[DFT-r2SCAN] amorphous InGaZnO4 of low density (5.24 g/cm³), Ga atom (neighbours O at 1.83, 1.83 and 1.88 Å; nearest metal Ga at 3.14 Å; 1.73 Å from the defect) with the most spin in its sphere at an O vacancy (charge +1; the missing O was bonded to 2 Ga and 2 Zn; nearest metals Ga at 1.7 Å, Zn at 2.1 Å, Zn at 2.3 Å, Ga at 2.6 Å and Zn at 3.5 Å) (remark: not checked against measurements; a learned potential made the glass; the structure isn't a minimum in HSE06; this method's Ga and In couplings were 30 to 70% too small in two measured radicals; the isotropic part lacks core polarization; this form is never the stable one in HSE06): ⁶⁹Ga Fermi-contact hyperfine constant = 1853 MHz, ⁶⁹Ga principal hyperfine coupling (smallest in magnitude) = 1786 MHz, gallium-69 principal hyperfine parameter A of intermediate magnitude = 1789 MHz, principal ⁶⁹Ga hyperfine coupling constant of largest magnitude = 1984 MHz
[LAK on r2SCAN geometries] amorphous Ga2O3, Ga atom (neighbours O at 1.90, 1.90, 1.92, 1.99 and 2.00 Å; nearest metal Ga at 2.84 Å; 3.65 Å from the defect) at an O vacancy (charge +1; the missing O was bonded to 3 Ga; nearest metals Ga at 1.7 Å, Ga at 2.1 Å, Ga at 2.4 Å, Ga at 2.6 Å and Ga at 3.3 Å) (remark: not checked against measurements; a learned potential made the glass; the isotropic part lacks core polarization; this form is never the stable one in HSE06): ⁶⁹Ga Fermi-contact hyperfine constant = 33.6 MHz, ⁶⁹Ga principal hyperfine coupling (smallest in magnitude) = 31.9 MHz, gallium-69 principal hyperfine parameter A of intermediate magnitude = 32.2 MHz, principal ⁶⁹Ga hyperfine coupling constant of largest magnitude = 36.8 MHz